Calculated properties

| Compound | Symmetry | System | Method | Remark | Relative energy ΔE with respect to the most favorable terrace site [eV] |
|---|---|---|---|---|---|
| Cu | Fm-3m | adsorbed atomic P on the (100) surface, unreconstructed, with the step along [011], on the vicinal (9 -1 1) surface with terraces 11.4 Å wide, one P per 7.6 Å of step, with P at the step, bonded to 2 Cu of the step's foot, 2 Cu of the terrace and 1 Cu of the step's edge | DFT-PBEsol | not checked against measurements | -0.11 |